Within ωB97X-D3(BJ), the gas-phase protolysis Al(CH3)2Cl + HBr → Al(CH3)2Br + HCl is found to have a length of the newly formed Al–Br bond in the first product of 2.27 Å, a Mayer bond order between the newly bonded Al and Br atoms in the first product of 1.12, a Hirshfeld partial charge on the Al atom of the first product of 0.55 e, a r(H–Cl) for the bond formed in the second product of 1.28 Å and a Mayer bond order of the new H-Cl bond in the second product of 0.99.